Relaxed structures from a DFT study of interstitial Li at the threading edge (a-type) dislocation in SiC (P63mc)

They can include metastable forms and reference structures, such as a clean host or a free molecule. Learned potentials proposed many of the starting structures, and made any amorphous part.

The defect in the dipole's cell (C240LiSi240, charge -3), relaxed in r2SCAN:
481
Lattice="13.9724 -16.1839 0.0157 16.7774 16.1839 -0.0009 0 0 10.0766" pbc="T T T"
Si 8.992 -8.57 0.012
Si 7.482 -5.97 0.014
Si 10.5 -5.937 0.011
Si 5.958 -3.427 0.011
Si 3.014 -3.268 0.013
Si 8.903 -3.332 0.026
Si 11.847 -3.197 0.01
Si 9.946 -0.526 0.016
Si 23.377 -0.297 0.039
Si 7.657 2.074 0.039
Si 22.565 2.522 0.035
Si 19.821 2.556 0.028
Si 24.182 5.049 0.014
Si 18.189 5.113 0.011
Si 21.187 5.181 0.023
Si 16.622 7.727 0.003
Si 19.655 7.72 0.011
Si 22.725 7.681 0.012
Si 21.203 10.249 0.012
Si 18.176 10.342 0.005
Si 16.816 13.046 0.001
Si 4.819 -0.772 0.072
Si 7.129 -0.818 0.127
Si 19.137 -0.26 0.112
C 14.818 -13.958 1.892
C 13.486 -11.268 1.895
C 16.613 -11.299 1.901
C 10.424 -11.247 1.891
C 8.991 -8.595 1.89
C 12.034 -8.604 1.894
C 15.112 -8.583 1.897
C 18.234 -8.56 1.9
C 21.332 -8.539 1.902
C 7.48 -6.004 1.886
C 10.504 -5.968 1.893
C 13.528 -5.907 1.895
C 16.617 -5.844 1.894
C 19.764 -5.706 1.904
C 22.894 -5.734 1.898
C 5.956 -3.454 1.875
C 8.92 -3.375 1.897
C 3.021 -3.265 1.892
C 11.854 -3.231 1.898
C 14.881 -3.17 1.896
C 24.63 -3.08 1.902
C 18.002 -3.049 1.9
C 21.379 -2.847 1.894
C 7.329 -0.791 1.927
C 4.675 -0.681 1.915
C 10.045 -0.554 1.886
C 1.835 -0.492 1.875
C 12.96 -0.459 1.884
C 15.932 -0.397 1.883
C 26.572 -0.414 1.895
C 29.602 -0.445 1.894
C 23.555 -0.315 1.894
C 18.85 -0.14 1.924
C 4.037 2.122 1.871
C 7.513 2.052 1.915
C 10.796 2.22 1.874
C 13.884 2.3 1.877
C 25.507 2.312 1.881
C 28.51 2.255 1.889
C 16.843 2.405 1.862
C 19.766 2.518 1.879
C 22.582 2.453 1.895
C 5.811 4.806 1.887
C 8.979 4.884 1.895
C 12.107 4.978 1.885
C 15.16 5.04 1.881
C 24.185 5.018 1.889
C 18.171 5.09 1.885
C 21.184 5.117 1.892
C 22.72 7.645 1.887
C 10.468 7.676 1.887
C 13.566 7.699 1.885
C 16.618 7.71 1.886
C 19.655 7.687 1.888
C 21.201 10.221 1.885
C 18.18 10.326 1.887
C 12.059 10.383 1.884
C 15.143 10.372 1.885
C 16.82 13.028 1.888
C 13.772 13.057 1.886
Si 13.2 -14.857 2.525
Si 11.914 -12.158 2.524
Si 15.007 -12.178 2.521
Si 10.494 -9.488 2.527
Si 13.561 -9.49 2.525
Si 16.667 -9.486 2.521
Si 19.789 -9.52 2.521
Si 8.995 -6.855 2.531
Si 5.947 -6.817 2.531
Si 12.027 -6.837 2.528
Si 15.093 -6.782 2.522
Si 18.22 -6.702 2.52
Si 21.326 -6.669 2.522
Si 7.455 -4.279 2.532
Si 4.457 -4.236 2.531
Si 10.421 -4.214 2.536
Si 13.407 -4.12 2.524
Si 16.506 -4.034 2.521
Si 26.142 -4.013 2.529
Si 22.953 -3.88 2.533
Si 19.729 -3.793 2.53
Si 3.197 -1.501 2.54
Si 11.566 -1.441 2.523
Si 14.531 -1.377 2.511
Si 17.596 -1.257 2.512
Si 24.957 -1.305 2.524
Si 28.025 -1.348 2.526
Si 5.528 1.002 2.514
Si 9.324 1.171 2.513
Si 2.33 1.264 2.51
Si 12.446 1.318 2.51
Si 15.469 1.388 2.507
Si 23.955 1.447 2.519
Si 26.931 1.356 2.524
Si 18.378 1.536 2.494
Si 4.189 3.922 2.5
Si 7.421 3.866 2.522
Si 10.595 4.015 2.506
Si 13.683 4.088 2.511
Si 25.647 4.073 2.523
Si 16.699 4.158 2.511
Si 19.697 4.233 2.533
Si 22.65 4.18 2.537
Si 8.927 6.713 2.512
Si 12.035 6.778 2.512
Si 15.103 6.808 2.517
Si 18.138 6.828 2.525
Si 21.183 6.831 2.532
Si 24.226 6.754 2.529
Si 19.672 9.414 2.529
Si 10.474 9.5 2.511
Si 13.589 9.481 2.515
Si 16.646 9.466 2.522
Si 15.264 12.144 2.517
Si 18.274 12.079 2.526
Si 17.072 14.806 2.516
Si 5.998 -1.733 2.551
Si 8.74 -1.626 2.555
Si 21.832 -0.954 2.604
Si 21.135 1.46 2.605
C 13.222 -14.864 4.423
C 11.931 -12.165 4.42
C 15.016 -12.178 4.421
C 10.5 -9.498 4.419
C 13.567 -9.494 4.421
C 16.669 -9.484 4.423
C 19.79 -9.533 4.428
C 8.996 -6.868 4.414
C 5.945 -6.826 4.411
C 12.026 -6.849 4.419
C 15.09 -6.789 4.423
C 18.22 -6.712 4.428
C 21.328 -6.688 4.43
C 7.455 -4.309 4.404
C 4.463 -4.249 4.401
C 10.417 -4.241 4.417
C 13.393 -4.139 4.419
C 16.492 -4.045 4.426
C 22.997 -3.977 4.441
C 26.17 -4.025 4.43
C 19.739 -3.81 4.434
C 6.014 -1.77 4.369
C 8.761 -1.694 4.422
C 3.221 -1.532 4.41
C 11.55 -1.477 4.413
C 14.494 -1.403 4.408
C 28.07 -1.362 4.422
C 17.516 -1.298 4.402
C 22.003 -1.276 4.385
C 25.02 -1.32 4.418
C 5.339 1.043 4.383
C 9.441 1.198 4.393
C 2.312 1.271 4.415
C 12.439 1.307 4.413
C 26.964 1.347 4.419
C 15.424 1.376 4.411
C 23.978 1.419 4.41
C 18.293 1.605 4.393
C 21.098 1.619 4.435
C 7.412 3.817 4.413
C 4.179 3.934 4.406
C 10.597 4.016 4.408
C 13.669 4.077 4.411
C 25.659 4.06 4.419
C 16.673 4.167 4.409
C 22.664 4.196 4.416
C 19.662 4.276 4.412
C 8.922 6.698 4.413
C 12.038 6.769 4.412
C 15.097 6.807 4.411
C 18.126 6.839 4.409
C 21.18 6.834 4.41
C 24.232 6.754 4.415
C 19.672 9.411 4.407
C 10.491 9.469 4.416
C 13.599 9.475 4.412
C 16.65 9.464 4.409
C 15.286 12.134 4.409
C 18.287 12.065 4.405
C 17.108 14.788 4.41
Si 14.825 -13.967 5.043
Si 10.432 -11.258 5.046
Si 13.5 -11.276 5.042
Si 16.627 -11.307 5.034
Si 8.992 -8.598 5.049
Si 12.035 -8.61 5.045
Si 15.115 -8.589 5.04
Si 18.241 -8.578 5.037
Si 21.33 -8.564 5.037
Si 10.494 -5.972 5.049
Si 13.518 -5.913 5.043
Si 16.613 -5.85 5.04
Si 22.916 -5.78 5.04
Si 19.766 -5.722 5.033
Si 3.05 -3.271 5.039
Si 11.823 -3.242 5.043
Si 14.851 -3.175 5.037
Si 24.653 -3.088 5.04
Si 17.991 -3.049 5.039
Si 21.471 -2.921 5.027
Si 4.772 -0.671 5.005
Si 9.985 -0.565 5.047
Si 12.905 -0.469 5.042
Si 15.877 -0.396 5.038
Si 23.548 -0.357 5.002
Si 26.613 -0.426 5.042
Si 18.74 -0.078 4.961
Si 7.597 1.661 5.043
Si 4.006 2.114 5.011
Si 10.818 2.214 5.019
Si 28.529 2.242 5.045
Si 13.865 2.281 5.035
Si 25.509 2.287 5.046
Si 16.798 2.412 5.049
Si 22.575 2.433 5.035
Si 19.722 2.542 5.044
Si 5.833 4.753 5.017
Si 8.947 4.818 5.015
Si 12.093 4.965 5.028
Si 15.143 5.034 5.036
Si 24.191 5.014 5.048
Si 18.15 5.102 5.043
Si 21.178 5.106 5.041
Si 10.467 7.646 5.026
Si 22.718 7.641 5.048
Si 13.564 7.691 5.033
Si 16.615 7.712 5.039
Si 19.656 7.687 5.044
Si 21.209 10.227 5.047
Si 18.191 10.324 5.04
Si 12.07 10.373 5.031
Si 15.155 10.369 5.036
Si 16.853 13.023 5.036
Si 13.803 13.053 5.03
Si 7.476 -6.007 5.051
Si 5.976 -3.437 5.052
Si 8.893 -3.383 5.056
Si 7.328 -0.751 5.101
Si 1.905 -0.499 5.052
Si 29.653 -0.453 5.051
Li 21.074 -0.09 5.623
C 18.974 -0.295 6.839
C 14.839 -13.963 6.938
C 13.494 -11.265 6.932
C 16.615 -11.303 6.931
C 10.432 -11.243 6.932
C 9.001 -8.576 6.93
C 12.035 -8.593 6.933
C 15.112 -8.582 6.934
C 18.235 -8.577 6.937
C 21.333 -8.554 6.939
C 7.482 -5.995 6.926
C 10.491 -5.945 6.931
C 13.52 -5.896 6.933
C 16.616 -5.846 6.938
C 19.756 -5.735 6.937
C 22.885 -5.741 6.945
C 5.944 -3.498 6.914
C 3.032 -3.283 6.911
C 8.86 -3.346 6.928
C 11.815 -3.219 6.929
C 14.863 -3.164 6.929
C 18.004 -3.063 6.937
C 24.606 -3.065 6.941
C 21.329 -2.866 6.945
C 5.098 -0.795 6.898
C 9.809 -0.553 6.94
C 2.018 -0.509 6.937
C 12.877 -0.467 6.929
C 15.912 -0.407 6.921
C 26.603 -0.418 6.933
C 29.672 -0.45 6.939
C 23.552 -0.329 6.907
C 4.066 2.116 6.925
C 7.598 2.052 6.943
C 10.817 2.228 6.924
C 13.886 2.297 6.926
C 25.513 2.306 6.933
C 28.529 2.251 6.934
C 16.866 2.377 6.932
C 22.628 2.549 6.91
C 19.736 2.589 6.922
C 5.827 4.781 6.923
C 8.993 4.884 6.916
C 12.113 4.986 6.921
C 15.165 5.038 6.925
C 18.158 5.122 6.924
C 24.204 5.055 6.929
C 21.182 5.172 6.913
C 10.469 7.676 6.924
C 13.568 7.706 6.924
C 16.615 7.727 6.923
C 19.649 7.71 6.92
C 22.723 7.671 6.924
C 21.195 10.224 6.921
C 18.181 10.336 6.92
C 12.056 10.393 6.926
C 15.147 10.384 6.924
C 16.843 13.032 6.92
C 13.78 13.065 6.921
C 6.745 -0.847 6.967
Si 19.513 -2.061 7.548
Si 5.848 2.893 7.54
Si 9.116 3.062 7.539
Si 7.386 5.753 7.543
Si 10.514 5.847 7.545
Si 8.902 8.59 7.548
Si 16.506 -13.11 7.563
Si 13.343 -13.044 7.566
Si 11.983 -10.363 7.565
Si 15.077 -10.386 7.561
Si 18.23 -10.443 7.556
Si 8.958 -10.31 7.57
Si 7.486 -7.705 7.571
Si 10.516 -7.696 7.569
Si 13.564 -7.685 7.563
Si 16.664 -7.67 7.559
Si 19.779 -7.612 7.558
Si 5.954 -5.169 7.57
Si 8.957 -5.081 7.574
Si 11.963 -4.998 7.564
Si 15.024 -4.961 7.56
Si 18.138 -4.881 7.557
Si 24.489 -4.867 7.562
Si 21.318 -4.766 7.562
Si 4.574 -2.487 7.553
Si 7.321 -2.526 7.581
Si 10.235 -2.324 7.565
Si 13.253 -2.253 7.559
Si 16.329 -2.193 7.558
Si 26.257 -2.191 7.563
Si 23.085 -2.079 7.567
Si 3.746 0.335 7.561
Si 8.052 0.309 7.606
Si 0.554 0.448 7.556
Si 11.227 0.45 7.562
Si 14.292 0.518 7.563
Si 25.163 0.541 7.562
Si 28.207 0.482 7.567
Si 17.295 0.61 7.552
Si 20.085 0.924 7.608
Si 22.351 0.866 7.589
Si 12.283 3.19 7.554
Si 27.064 3.176 7.566
Si 15.32 3.261 7.564
Si 24.123 3.325 7.572
Si 18.252 3.395 7.576
Si 21.194 3.48 7.569
Si 13.613 5.918 7.554
Si 16.643 5.976 7.563
Si 19.66 5.995 7.568
Si 22.713 5.958 7.571
Si 21.189 8.517 7.566
Si 12.018 8.592 7.551
Si 15.098 8.613 7.557
Si 18.144 8.595 7.561
Si 19.728 11.164 7.561
Si 13.634 11.285 7.552
Si 16.705 11.265 7.556
Si 18.423 13.905 7.556
Si 15.38 13.961 7.552
C 5.959 -5.147 9.447
C 4.523 -2.482 9.438
C 3.558 0.367 9.435
C 11.347 0.473 9.446
C 14.386 0.535 9.449
C 17.442 0.611 9.433
C 12.327 3.212 9.447
C 15.364 3.279 9.442
C 24.09 3.321 9.447
C 18.302 3.387 9.442
C 21.202 3.515 9.437
C 13.63 5.932 9.448
C 16.66 5.978 9.448
C 19.666 6.009 9.447
C 22.716 5.972 9.448
C 21.193 8.525 9.449
C 12.019 8.604 9.45
C 15.099 8.62 9.45
C 18.141 8.6 9.45
C 13.618 11.293 9.449
C 18.373 13.915 9.449
C 15.335 13.969 9.448
C 14.432 -15.723 9.457
C 16.467 -13.094 9.463
C 13.307 -13.033 9.459
C 11.969 -10.356 9.457
C 15.062 -10.376 9.462
C 18.223 -10.434 9.466
C 8.946 -10.308 9.453
C 7.488 -7.695 9.451
C 10.519 -7.695 9.457
C 13.564 -7.676 9.46
C 16.664 -7.662 9.462
C 19.776 -7.598 9.467
C 22.876 -7.583 9.468
C 8.98 -5.081 9.457
C 11.983 -4.988 9.46
C 15.04 -4.95 9.459
C 18.147 -4.87 9.462
C 24.479 -4.858 9.464
C 21.315 -4.763 9.469
C 7.404 -2.523 9.452
C 10.299 -2.309 9.458
C 13.308 -2.239 9.457
C 16.379 -2.18 9.459
C 26.214 -2.184 9.464
C 23.038 -2.08 9.47
C 19.566 -2.048 9.478
C 8.303 0.362 9.46
C 28.131 0.493 9.458
C 25.046 0.555 9.454
C 22.045 0.842 9.46
C 20.408 0.871 9.465
C 5.832 2.874 9.454
C 9.162 3.099 9.456
C 27.032 3.19 9.451
C 7.387 5.769 9.453
C 10.531 5.869 9.451
C 19.713 11.166 9.451
C 16.688 11.273 9.451
Si 14.804 -13.956 10.081
Si 13.476 -11.26 10.082
Si 16.603 -11.3 10.081
Si 10.414 -11.234 10.084
Si 12.03 -8.586 10.084
Si 15.108 -8.576 10.08
Si 18.234 -8.574 10.078
Si 21.332 -8.549 10.081
Si 13.529 -5.882 10.081
Si 16.624 -5.834 10.076
Si 19.756 -5.732 10.082
Si 22.88 -5.731 10.079
Si 14.894 -3.143 10.08
Si 24.579 -3.051 10.085
Si 18.033 -3.043 10.08
Si 21.319 -2.885 10.083
Si 1.911 -0.492 10.069
Si 12.955 -0.443 10.078
Si 16.011 -0.381 10.079
Si 26.513 -0.402 10.086
Si 29.602 -0.438 10.085
Si 4.029 2.112 10.069
Si 10.854 2.24 10.069
Si 13.934 2.311 10.071
Si 25.465 2.317 10.082
Si 28.486 2.26 10.082
Si 16.928 2.38 10.068
Si 5.827 4.777 10.065
Si 9.008 4.898 10.074
Si 12.13 4.994 10.07
Si 15.186 5.045 10.074
Si 10.473 7.684 10.068
Si 13.571 7.712 10.072
Si 12.046 10.403 10.068
Si 15.138 10.391 10.074
Si 13.75 13.078 10.072

The defect in the dipole's cell (C240LiSi240, charge +1), relaxed in r2SCAN:
481
Lattice="13.9724 -16.1839 0.0157 16.7774 16.1839 -0.0009 0 0 10.0766" pbc="T T T"
Si 14.799 -13.965 0.017
Si 13.468 -11.27 0.016
Si 16.6 -11.307 0.015
Si 10.401 -11.246 0.019
Si 8.988 -8.575 0.013
Si 12.024 -8.596 0.012
Si 7.482 -5.973 0.008
Si 10.499 -5.943 0.008
Si 19.748 -5.75 0.016
Si 22.882 -5.75 0.015
Si 3.006 -3.267 0.009
Si 8.903 -3.333 0.009
Si 24.576 -3.065 0.032
Si 21.323 -2.918 0.035
Si 26.491 -0.415 0.032
Si 29.587 -0.443 0.021
Si 19.126 -0.249 0.037
Si 4.038 2.108 0.013
Si 7.646 2.094 0.022
Si 28.469 2.248 0.021
Si 25.438 2.3 0.031
Si 22.53 2.525 0.05
Si 24.17 5.051 0.017
Si 21.178 5.211 0.015
Si 19.645 7.736 0.004
Si 22.723 7.691 0.009
Si 18.167 10.35 0.003
Si 21.198 10.251 0.005
Si 12.044 10.399 0.001
Si 15.131 10.394 0.001
Si 16.807 13.047 0.005
Si 13.743 13.074 0.007
Si 4.807 -0.77 0.078
Si 7.115 -0.804 0.113
Si 23.325 -0.314 0.078
C 16.808 2.431 1.826
C 14.824 -13.968 1.907
C 10.402 -11.263 1.903
C 13.477 -11.281 1.906
C 16.615 -11.314 1.912
C 8.985 -8.603 1.891
C 12.026 -8.614 1.898
C 15.108 -8.593 1.904
C 18.227 -8.569 1.909
C 21.328 -8.547 1.911
C 7.481 -6.009 1.879
C 10.499 -5.971 1.889
C 13.526 -5.911 1.895
C 16.616 -5.847 1.898
C 22.896 -5.767 1.909
C 19.754 -5.733 1.915
C 5.957 -3.47 1.852
C 8.91 -3.371 1.884
C 3.021 -3.26 1.891
C 11.853 -3.231 1.893
C 14.886 -3.169 1.89
C 24.608 -3.087 1.924
C 18.019 -3.049 1.892
C 21.379 -2.945 1.937
C 7.305 -0.765 1.935
C 4.678 -0.677 1.928
C 10.037 -0.551 1.882
C 1.83 -0.492 1.88
C 12.969 -0.461 1.877
C 15.966 -0.39 1.853
C 26.512 -0.422 1.916
C 29.579 -0.446 1.906
C 18.926 -0.079 1.917
C 4.091 2.1 1.9
C 7.498 2.054 1.903
C 10.774 2.207 1.887
C 28.482 2.243 1.908
C 13.875 2.294 1.867
C 25.439 2.289 1.912
C 19.702 2.629 1.869
C 5.812 4.812 1.895
C 8.974 4.88 1.899
C 12.1 4.968 1.884
C 15.147 5.046 1.87
C 24.166 5.013 1.893
C 18.14 5.13 1.865
C 21.173 5.153 1.882
C 10.467 7.664 1.892
C 13.557 7.698 1.884
C 16.602 7.727 1.879
C 19.645 7.702 1.88
C 22.719 7.654 1.883
C 21.198 10.22 1.878
C 18.173 10.336 1.884
C 12.052 10.383 1.893
C 15.132 10.38 1.887
C 16.813 13.034 1.892
C 13.758 13.061 1.897
C 23.382 -0.338 1.959
C 22.502 2.45 1.955
Si 13.188 -14.863 2.537
Si 11.9 -12.168 2.536
Si 15.003 -12.186 2.53
Si 10.487 -9.5 2.533
Si 13.555 -9.499 2.532
Si 16.662 -9.496 2.53
Si 19.783 -9.514 2.528
Si 8.994 -6.864 2.527
Si 5.945 -6.812 2.526
Si 12.024 -6.844 2.527
Si 15.09 -6.79 2.526
Si 18.21 -6.718 2.529
Si 21.323 -6.688 2.533
Si 7.454 -4.293 2.517
Si 4.449 -4.243 2.518
Si 10.421 -4.219 2.522
Si 13.41 -4.124 2.52
Si 16.508 -4.037 2.521
Si 26.136 -4.012 2.544
Si 19.728 -3.855 2.545
Si 22.961 -3.947 2.545
Si 5.981 -1.767 2.512
Si 8.732 -1.627 2.519
Si 3.19 -1.498 2.537
Si 11.571 -1.444 2.514
Si 14.551 -1.379 2.499
Si 17.592 -1.264 2.481
Si 27.993 -1.348 2.542
Si 5.693 0.985 2.474
Si 9.28 1.167 2.501
Si 2.354 1.257 2.511
Si 12.436 1.312 2.501
Si 26.888 1.347 2.542
Si 15.461 1.388 2.487
Si 18.32 1.629 2.459
Si 4.198 3.914 2.505
Si 7.414 3.891 2.5
Si 10.59 4.011 2.505
Si 13.677 4.086 2.502
Si 25.622 4.06 2.538
Si 16.68 4.184 2.495
Si 22.625 4.223 2.538
Si 19.663 4.331 2.511
Si 8.925 6.715 2.516
Si 12.032 6.771 2.513
Si 15.093 6.817 2.511
Si 24.219 6.758 2.53
Si 18.118 6.861 2.514
Si 21.176 6.867 2.526
Si 19.661 9.427 2.523
Si 10.479 9.483 2.52
Si 13.583 9.483 2.519
Si 16.635 9.48 2.52
Si 15.254 12.15 2.524
Si 18.266 12.086 2.524
Si 17.057 14.808 2.522
Si 24.884 -1.307 2.555
Si 23.873 1.414 2.555
Si 20.988 1.663 2.691
Si 21.711 -1.191 2.75
C 20.165 -0.103 2.85
C 5.959 -1.857 4.329
C 13.228 -14.866 4.436
C 11.919 -12.175 4.432
C 15.021 -12.189 4.43
C 10.493 -9.51 4.424
C 13.563 -9.505 4.427
C 16.669 -9.497 4.432
C 19.787 -9.527 4.437
C 8.997 -6.877 4.411
C 12.024 -6.857 4.419
C 5.943 -6.82 4.405
C 15.089 -6.795 4.426
C 18.214 -6.72 4.436
C 21.326 -6.699 4.441
C 4.442 -4.271 4.39
C 7.455 -4.324 4.393
C 10.418 -4.245 4.405
C 13.392 -4.138 4.415
C 16.499 -4.04 4.425
C 26.164 -4.022 4.444
C 19.742 -3.836 4.45
C 8.76 -1.703 4.4
C 3.234 -1.52 4.412
C 11.535 -1.47 4.409
C 14.52 -1.397 4.397
C 28.061 -1.357 4.437
C 17.593 -1.28 4.359
C 25.002 -1.309 4.444
C 5.642 1.061 4.418
C 9.266 1.171 4.418
C 2.39 1.262 4.422
C 12.409 1.302 4.406
C 26.912 1.343 4.437
C 15.473 1.371 4.389
C 23.839 1.409 4.442
C 18.434 1.606 4.359
C 4.203 3.924 4.414
C 7.408 3.864 4.415
C 10.582 4 4.41
C 13.673 4.066 4.402
C 25.632 4.051 4.433
C 16.692 4.155 4.393
C 22.635 4.232 4.415
C 19.683 4.318 4.39
C 8.921 6.7 4.419
C 12.034 6.755 4.413
C 15.098 6.799 4.405
C 18.122 6.845 4.399
C 24.222 6.754 4.417
C 21.175 6.87 4.403
C 19.659 9.417 4.4
C 10.491 9.461 4.425
C 13.595 9.471 4.416
C 16.644 9.469 4.407
C 15.282 12.138 4.415
C 18.284 12.076 4.404
C 17.113 14.794 4.418
C 22.999 -3.999 4.454
C 22.01 -1.29 4.537
Si 18.99 -0.135 4.732
Si 16.624 -11.318 5.045
Si 12.032 -8.621 5.05
Si 15.111 -8.599 5.047
Si 18.23 -8.579 5.048
Si 21.328 -8.562 5.049
Si 7.479 -6.024 5.046
Si 10.495 -5.985 5.046
Si 13.517 -5.92 5.043
Si 16.61 -5.854 5.044
Si 19.762 -5.744 5.048
Si 5.954 -3.515 5.048
Si 8.899 -3.423 5.049
Si 3.046 -3.273 5.038
Si 11.824 -3.246 5.039
Si 14.854 -3.177 5.032
Si 18.005 -3.051 5.03
Si 4.793 -0.694 5.004
Si 12.913 -0.477 5.034
Si 15.934 -0.406 5.01
Si 7.493 2.013 5.039
Si 4.094 2.114 5.027
Si 10.759 2.202 5.031
Si 13.868 2.277 5.023
Si 16.866 2.4 5.029
Si 19.819 2.616 5.014
Si 5.812 4.799 5.032
Si 8.967 4.856 5.025
Si 12.095 4.952 5.027
Si 15.149 5.025 5.026
Si 18.144 5.116 5.035
Si 21.173 5.17 5.048
Si 10.472 7.644 5.034
Si 13.563 7.685 5.034
Si 16.607 7.717 5.035
Si 19.642 7.703 5.04
Si 22.719 7.655 5.048
Si 21.195 10.211 5.043
Si 18.182 10.333 5.038
Si 12.068 10.37 5.041
Si 15.149 10.371 5.039
Si 16.848 13.027 5.041
Si 13.799 13.054 5.043
Si 14.856 -13.972 5.054
Si 10.423 -11.269 5.058
Si 13.496 -11.287 5.052
Si 8.992 -8.605 5.051
Si 22.915 -5.801 5.057
Si 24.648 -3.09 5.058
Si 21.484 -2.992 5.067
Si 7.276 -1.027 5.1
Si 9.967 -0.567 5.06
Si 1.911 -0.5 5.062
Si 29.651 -0.455 5.063
Si 23.523 -0.387 5.066
Si 26.601 -0.432 5.063
Si 28.516 2.238 5.06
Si 25.456 2.288 5.072
Si 22.51 2.519 5.052
Si 24.188 5.024 5.062
Li 21.168 -0.807 6.233
C 19.053 -0.328 6.75
C 14.848 -13.969 6.948
C 10.42 -11.256 6.943
C 13.488 -11.276 6.942
C 16.617 -11.311 6.94
C 8.996 -8.583 6.931
C 12.03 -8.604 6.936
C 15.108 -8.592 6.94
C 18.23 -8.581 6.947
C 21.33 -8.557 6.949
C 7.482 -5.996 6.92
C 10.491 -5.951 6.927
C 13.517 -5.903 6.933
C 16.611 -5.853 6.94
C 19.753 -5.746 6.95
C 5.952 -3.496 6.908
C 8.871 -3.352 6.915
C 3.038 -3.274 6.907
C 11.815 -3.224 6.923
C 14.86 -3.17 6.924
C 17.995 -3.076 6.933
C 5.133 -0.781 6.878
C 6.774 -0.808 6.889
C 9.812 -0.553 6.937
C 2.03 -0.507 6.944
C 12.883 -0.473 6.921
C 15.939 -0.423 6.896
C 4.097 2.114 6.93
C 7.584 2.086 6.936
C 10.802 2.222 6.926
C 28.517 2.242 6.948
C 13.892 2.285 6.911
C 16.893 2.358 6.906
C 19.778 2.586 6.88
C 22.596 2.552 6.908
C 5.824 4.792 6.934
C 8.994 4.893 6.921
C 12.113 4.977 6.919
C 15.17 5.029 6.912
C 18.162 5.123 6.91
C 24.191 5.052 6.939
C 21.176 5.19 6.914
C 10.47 7.672 6.93
C 13.567 7.699 6.924
C 16.612 7.728 6.917
C 19.642 7.721 6.914
C 22.72 7.679 6.922
C 21.193 10.23 6.915
C 18.178 10.344 6.918
C 12.053 10.389 6.935
C 15.143 10.385 6.926
C 16.844 13.036 6.924
C 13.778 13.063 6.932
C 22.881 -5.75 6.96
C 24.605 -3.075 6.96
C 21.323 -2.89 6.98
C 29.671 -0.452 6.951
C 26.593 -0.424 6.956
C 23.546 -0.344 6.959
C 25.485 2.292 6.956
Si 4.579 -2.488 7.548
Si 16.328 -2.208 7.547
Si 14.309 0.507 7.543
Si 17.339 0.578 7.494
Si 12.284 3.186 7.547
Si 15.327 3.253 7.54
Si 18.26 3.394 7.537
Si 13.613 5.913 7.549
Si 13.339 -13.053 7.576
Si 16.509 -13.113 7.574
Si 11.977 -10.374 7.574
Si 15.071 -10.395 7.57
Si 18.221 -10.437 7.57
Si 8.954 -10.314 7.579
Si 7.486 -7.706 7.57
Si 10.515 -7.706 7.57
Si 13.559 -7.695 7.567
Si 16.655 -7.677 7.566
Si 19.773 -7.62 7.57
Si 5.955 -5.177 7.566
Si 8.962 -5.095 7.57
Si 11.965 -5.008 7.562
Si 15.02 -4.971 7.559
Si 18.13 -4.897 7.56
Si 24.489 -4.879 7.577
Si 21.312 -4.792 7.587
Si 7.342 -2.546 7.571
Si 10.247 -2.333 7.562
Si 13.257 -2.262 7.554
Si 26.258 -2.199 7.582
Si 19.485 -2.1 7.563
Si 23.108 -2.107 7.617
Si 3.753 0.341 7.57
Si 8.091 0.335 7.585
Si 0.553 0.444 7.567
Si 11.24 0.447 7.561
Si 25.155 0.523 7.602
Si 28.201 0.473 7.585
Si 20.107 0.915 7.566
Si 22.361 0.873 7.611
Si 5.832 2.923 7.571
Si 9.125 3.086 7.554
Si 27.052 3.166 7.583
Si 24.112 3.326 7.583
Si 21.192 3.509 7.584
Si 7.384 5.766 7.554
Si 10.52 5.852 7.551
Si 16.637 5.979 7.552
Si 19.651 6.013 7.563
Si 22.711 5.974 7.575
Si 21.184 8.523 7.564
Si 8.902 8.582 7.559
Si 12.019 8.589 7.556
Si 15.093 8.614 7.556
Si 18.136 8.604 7.558
Si 19.724 11.167 7.559
Si 13.631 11.283 7.56
Si 16.699 11.268 7.559
Si 18.42 13.905 7.56
Si 15.378 13.96 7.562
C 7.487 -7.695 9.448
C 5.959 -5.149 9.437
C 4.521 -2.475 9.431
C 7.4 -2.505 9.435
C 16.379 -2.191 9.448
C 3.561 0.368 9.438
C 8.29 0.374 9.441
C 11.348 0.47 9.442
C 14.395 0.526 9.432
C 17.46 0.593 9.405
C 12.322 3.203 9.445
C 15.361 3.274 9.42
C 18.297 3.394 9.41
C 21.193 3.536 9.441
C 13.625 5.927 9.443
C 16.649 5.984 9.435
C 19.656 6.021 9.439
C 22.711 5.981 9.447
C 21.189 8.529 9.444
C 15.09 8.622 9.447
C 18.133 8.608 9.444
C 19.71 11.171 9.448
C 14.425 -15.727 9.467
C 16.477 -13.104 9.478
C 13.298 -13.045 9.472
C 11.958 -10.368 9.466
C 15.057 -10.388 9.472
C 18.219 -10.437 9.476
C 8.935 -10.316 9.46
C 10.513 -7.701 9.457
C 13.559 -7.686 9.464
C 16.658 -7.669 9.469
C 19.771 -7.607 9.477
C 22.874 -7.593 9.477
C 8.978 -5.079 9.451
C 11.98 -4.993 9.457
C 15.037 -4.957 9.458
C 18.146 -4.878 9.464
C 24.472 -4.865 9.479
C 21.31 -4.78 9.49
C 10.298 -2.309 9.451
C 13.308 -2.244 9.451
C 26.201 -2.192 9.481
C 19.561 -2.05 9.487
C 23.022 -2.096 9.508
C 25.01 0.538 9.496
C 28.112 0.483 9.475
C 20.398 0.898 9.45
C 22.026 0.854 9.472
C 5.836 2.882 9.468
C 9.158 3.103 9.462
C 27.006 3.174 9.471
C 24.059 3.311 9.469
C 7.385 5.769 9.461
C 10.53 5.865 9.455
C 12.015 8.6 9.454
C 13.611 11.293 9.456
C 16.681 11.276 9.452
C 18.369 13.916 9.45
C 15.326 13.967 9.456
Si 16.013 -0.394 10.045
Si 16.92 2.382 10.026
Si 15.103 -8.585 10.087
Si 18.226 -8.578 10.087
Si 21.329 -8.55 10.089
Si 13.526 -5.892 10.081
Si 16.618 -5.843 10.079
Si 5.953 -3.431 10.067
Si 11.85 -3.205 10.081
Si 14.892 -3.155 10.074
Si 18.027 -3.06 10.076
Si 1.9 -0.496 10.073
Si 9.949 -0.528 10.08
Si 12.963 -0.452 10.069
Si 10.85 2.236 10.072
Si 13.932 2.304 10.057
Si 19.807 2.585 10.079
Si 5.823 4.79 10.072
Si 9.007 4.906 10.076
Si 12.128 4.99 10.068
Si 15.179 5.047 10.061
Si 18.174 5.131 10.066
Si 10.474 7.681 10.073
Si 13.567 7.712 10.071
Si 16.612 7.736 10.073
